DFT results

Hf2RuGe2 (P4/mbm); DFT (PBEsol); electronic DOS in a window of about ±0.2 eV centered on the Fermi energy: 0.311 states/eV per atom; shear modulus (VRH average): 82.97 GPa; Young's modulus E in the Hill approximation: 215.3 GPa; C11: 259.5 GPa; C12: 184.3 GPa; C13: 117.2 GPa
LiNa2F6 (P321); DFT (PBEsol); electronic DOS in a window of about ±0.2 eV centered on the Fermi energy: 1.740 states/eV per atom
Cr3Nb7 (C2/m); HISS; electronic DOS in a window of about ±0.2 eV centered on the Fermi energy: 0.827 states/eV per atom
AgAuCu3In (P3m1); hybrid DFT (HSE06); electronic DOS in a window of about ±0.2 eV centered on the Fermi energy: 0.238 states/eV per atom
Ti2CuAl4 (R-3m); DFT (r2SCAN); electronic DOS in a window of about ±0.2 eV centered on the Fermi energy: 0.637 states/eV per atom
MoRu5Si4 (P4/mmm); DFT (LDA) (remark: doubtful); electronic DOS in a window of about ±0.2 eV centered on the Fermi energy: 0.269 states/eV per atom
NbV2Si (Ama2); DFT (PBEsol); electronic DOS in a window of about ±0.2 eV centered on the Fermi energy: 1.351 states/eV per atom
ZrSeTe (C2/m), -0.8% uniaxial strain along [010]; r²SCAN+D3(BJ); electronic DOS in a window of about ±0.2 eV centered on the Fermi energy: 0.096 states/eV per atom; E_strain: 0.504 meV atom⁻¹; uniaxial stress (tension positive): -0.648 GPa
TaHfW4 (C2/m); N12; electronic DOS in a window of about ±0.2 eV centered on the Fermi energy: 0.619 states/eV per atom
P2Se (P-3m1); rev-vdW-DF2; electronic DOS in a window of about ±0.2 eV centered on the Fermi energy: 0.083 states/eV per atom
Hf2RhHg3 (P4mm); optB86b-vdW; electronic DOS in a window of about ±0.2 eV centered on the Fermi energy: 0.562 states/eV per atom
ordered Sn0.5Ge0.5Pb3 (Pmm2); DFT (r2SCAN); electronic DOS in a window of about ±0.2 eV centered on the Fermi energy: 0.252 states/eV per atom